DFT results

crystal, space group, system, theory, mean atomic volume [A^3/atom]
InGaNSb, #156, -, PBEsol, 19.8
CaMgS2, Pmmn, -, r2SCAN, 21.5
NbCoSe2, #115, ε_biax = +3.6% in the (001) plane, r2SCAN+rVV10, 22.0
Ag2CuAlSe4, I-4, +3.6% uniaxial strain along [001], PBEsol, 23.3
ScCo2C, P6222, +2.4% uniaxial strain along [1-100], SevenNet-0 (machine-learned potential), 11.5
Hg5ZnS4Te2, #156, -, PBEsol, 27.3
Sb4Te3, #166, "ε_[11-20] = -4.5%, uniaxial", r2SCAN+D4, 32.1
Au3VS3Te, R3m, -, r2SCAN, 26.1